Simulation summary

Within DFT-PBE, a two-dimensional crystal of Pb₆SnGeI₁₆ is found to have an energy of mixing from Pb3SnI8 and Pb3GeI8 as such sheets of -0.093 meV/atom.